formula; space group; functional; energy of mixing from BiAlO3 and AsAlO3 in the R3m structure [meV/atom]
BiAsAl2O6; No. 6; MACE-MPA-0 (machine-learned potential); 7.353